Calculated properties

Calculations on NaCl with GW (G₀W₀@PBE) yield a calculated electronic band gap of 8.04 eV. When it is measured, the band gap is 8.81 eV.

With DFT-r2SCAN, we obtain for HfAu2Al [Fm-3m, No. 225] a calculated electronic band gap of 0.00 eV.